Formula  Case  Theory  Remark  Result
gas-phase silylation Rh(acac)(cod) + SiH4 → Rh(SiH3)(cod) + Hacac  Hacac: acetylacetone (enol), acac: acetylacetonate, cod: 1,5-cyclooctadiene  ωB97M-V//ωB97X-D3(BJ)  not checked against measurements  298 K enthalpy of the transition structure for elementary step 2 of 2 on the singlet PES relative to infinitely separated reactants 104.8 kJ mol⁻¹
gas-phase oxidative addition RhCp + CH4 → RhH(CH3)Cp  -  PBE0-D3(BJ)//ωB97X-D3(BJ)  the same calculation in ωB97M-V missed its lab check on activation energies; DFT didn't confirm the whole path; part of the path wasn't followed, so the barrier may be higher  enthalpy of the activated complex at 298 K relative to the separated-reactant asymptote (triplet route, elementary step 2 of 2) 15.8 kJ mol⁻¹
exchange reaction MoF6(g) + AlH3(g) → MoHF5(g) + AlH2F(g)  -  r2SCAN-D4//ωB97X-D3(BJ)  not checked against measurements  298 K enthalpy of the transition structure for elementary step 1 of 2 on the singlet PES relative to infinitely separated reactants -13.7 kJ mol⁻¹
gas-phase reaction Hf(N(CH3)2)3Cp + SiH(NH2)3 → HfH(N(CH3)2)2Cp + Si(NH2)3(N(CH3)2)  second reactant: a molecular model of a hydride on nitride; surface modeled: silicon nitride  PBE0-D3(BJ)//ωB97X-D3(BJ)  not checked against measurements  298 K enthalpy of the transition structure for elementary step 1 of 2 on the singlet PES relative to infinitely separated reactants 22.4 kJ mol⁻¹
gas-phase ligand exchange Ta((CH3)3CN)(N(CH3)2)3 + AlH3 → TaH((CH3)3CN)(N(CH3)2)2 + AlH2(N(CH3)2)  -  PW6B95-D3(BJ)//ωB97X-D3(BJ)  not checked against measurements  298 K enthalpy of the transition structure for elementary step 2 of 2 on the singlet PES relative to infinitely separated reactants -124.6 kJ mol⁻¹
exchange reaction TiBr4(g) + SiH2Cl2(g) → TiHBr3(g) + SiHBrCl2(g)  -  r2SCAN-D4//ωB97X-D3(BJ)  not checked against measurements; part of the path wasn't followed, so the barrier may be higher  ΔH‡ (298 K, singlet, vs. separated reactants) 104.7 kJ mol⁻¹
exchange reaction TiBr4(g) + Al(C2H5)3(g) → Ti(C2H5)Br3(g) + Al(C2H5)2Br(g)  -  ωB97M-V//ωB97X-D3(BJ)  not checked against measurements  298 K enthalpy of the transition structure for elementary step 1 of 2 on the singlet PES relative to infinitely separated reactants -17.7 kJ mol⁻¹
the gas-phase oxygen transfer CuCl + N2O → CuOCl + N2  -  PBE0-D3(BJ)//ωB97X-D3(BJ)  the same calculation in ωB97M-V missed its lab check on activation energies  enthalpy of the activated complex at 298 K relative to the separated-reactant asymptote (triplet route, elementary step 1 of 2) 147.7 kJ mol⁻¹
insertion reaction SiH2(CH3)2 + SiH2 → CH3SiH(CH3)SiH3 in the gas phase  -  r2SCAN-D4//ωB97X-D3(BJ)  the same calculation in ωB97M-V missed its lab check on activation energies; a lower saddle may exist  298 K enthalpy of the transition structure for elementary step 2 of 2 on the singlet PES relative to infinitely separated reactants -92.1 kJ mol⁻¹
homogeneous gas reaction MoO2Cl2 + HCHO → Mo(HCOO)(OH)Cl2 (addition route)  -  ωB97M-V//ωB97X-D3(BJ)  not checked against measurements  298 K enthalpy of the transition structure for elementary step 2 of 2 on the singlet PES relative to infinitely separated reactants 202.4 kJ mol⁻¹
gas-phase ligand exchange Ir(acac)(CO)2 + Al(CH3)2Cl → IrCl(CO)2 + Al(acac)(CH3)2  acac: acetylacetonate  ωB97M-V//ωB97X-D3(BJ)  not checked against measurements  298 K enthalpy of the transition structure for elementary step 2 of 2 on the singlet PES relative to infinitely separated reactants -82.4 kJ mol⁻¹
gas-phase ligand exchange Mo(CH2CHCH2)Cp(CO)2 + AlH3 → MoHCp(CO)2 + AlH2(CH2CHCH2)  -  ωB97M-V//ωB97X-D3(BJ)  not checked against measurements; one step's saddle wasn't found in DFT  298 K enthalpy of the transition structure for elementary step 1 of 2 on the singlet PES relative to infinitely separated reactants 60.9 kJ mol⁻¹
gas-phase reaction HfCp2Cl2 + HOSiH2OSiH2OH → Hf(OSiH2OSiH2OH)CpCl2 + CpH  path: direct proton transfer from the second OH; second reactant: a molecular model of a pair of neighbouring silanols; surface modeled: silica  PBE0-D3(BJ)//ωB97X-D3(BJ)  not checked against measurements; part of the path wasn't followed, so the barrier may be higher; a far lower saddle may exist  298 K enthalpy of the transition structure for elementary step 2 of 2 on the singlet PES relative to infinitely separated reactants 20.0 kJ mol⁻¹
gas-phase reaction HfCl4 + SiH3OSiOSiH3 → Hf(SiCl(OSiH3)2)Cl3  second reactant: a molecular model of a twofold Si, which is a silylene; surface modeled: silica  r2SCAN-D4//ωB97X-D3(BJ)  not checked against measurements  298 K enthalpy of the transition structure for elementary step 2 of 2 on the singlet PES relative to infinitely separated reactants -50.1 kJ mol⁻¹
gas-phase oxidative-addition pathway from Rh(CH2CHCH2)(CO)2 + H2 to RhH2(CH2CHCH2)(CO)2  -  PW6B95-D3(BJ)//ωB97X-D3(BJ)  the same calculation in ωB97M-V missed its lab check on activation energies  298 K enthalpy of the transition structure for elementary step 2 of 2 on the singlet PES relative to infinitely separated reactants 59.5 kJ mol⁻¹
the gas-phase oxidative addition Pt(CH3)2(CO) + H2 → PtH2(CH3)2(CO)  -  r2SCAN-D4//ωB97X-D3(BJ)  the same calculation in ωB97M-V missed its lab check on activation energies; strong spin-orbit coupling is left out  enthalpy of the activated complex at 298 K relative to the separated-reactant asymptote (triplet route, elementary step 2 of 2) 168.3 kJ mol⁻¹
exchange reaction BCl3(g) + BH3(g) → BHCl2(g) + BH2Cl(g)  -  PBE0-D3(BJ)//ωB97X-D3(BJ)  not checked against measurements  298 K enthalpy of the transition structure for elementary step 2 of 2 on the singlet PES relative to infinitely separated reactants -28.0 kJ mol⁻¹
insertion reaction MoO2Br2 + SiH2 → MoO2(SiH2Br)Br in the gas phase  -  ωB97M-V//ωB97X-D3(BJ)  this method missed its lab check on activation energies  298 K enthalpy of the transition structure for elementary step 2 of 2 on the singlet PES relative to infinitely separated reactants -159.8 kJ mol⁻¹
exchange reaction VCl4(g) + Al(CH3)3(g) → V(CH3)Cl3(g) + Al(CH3)2Cl(g)  -  r2SCAN-D4//ωB97X-D3(BJ)  not checked against measurements; part of the path wasn't followed, so the barrier may be higher  transition-state enthalpy at 298 K (relative to the separated reactants, doublet path) -19.2 kJ/mol
silylation channel of the gas-phase Rh(CH2CHCH2)(CO)2 + SiH4 reaction leading to Rh(SiH3)(CO)2 + CH3CHCH2  -  CCSD(T)//ωB97X-D3(BJ)  not checked against measurements; its basis overbinds saddles with such heavy atoms, so the barrier is probably too low  298 K enthalpy of the transition structure for elementary step 2 of 2 on the singlet PES relative to infinitely separated reactants 44.8 kJ mol⁻¹
exchange reaction WF6(g) + TiCl4(g) → WClF5(g) + TiCl3F(g)  -  PW6B95-D3(BJ)//ωB97X-D3(BJ)  not checked against measurements  298 K enthalpy of the transition structure for elementary step 1 of 2 on the singlet PES relative to infinitely separated reactants 49.1 kJ mol⁻¹
the gas-phase ligand exchange RuCl2(CO)3 + BH3 → RuHCl(CO)3 + BH2Cl  -  r2SCAN-D4//ωB97X-D3(BJ)  not checked against measurements  298 K enthalpy of the transition structure for elementary step 2 of 2 on the singlet PES relative to infinitely separated reactants -94.6 kJ mol⁻¹
the gas-phase reaction RuO4 + Si(NH2)(OSiH3)3 → RuO3(OSi(OSiH3)3)(NH2)  second reactant: a molecular model of an amino group on oxide; surface modeled: silicon oxynitride  ωB97M-V//ωB97X-D3(BJ) (ωB97X-V for some structures)  not checked against measurements; one step's saddle wasn't found in DFT  298 K enthalpy of the transition structure for elementary step 2 of 2 on the singlet PES relative to infinitely separated reactants 74.7 kJ mol⁻¹
the gas-phase ligand exchange MoOCl4 + AlI3 → MoOCl3I + AlClI2  -  ωB97M-V//ωB97X-D3(BJ)  not checked against measurements; the saddle lies below the separated products; part of the path wasn't followed, so the barrier may be higher  ΔH‡ (298 K, singlet, vs. separated reactants) -40.2 kJ mol⁻¹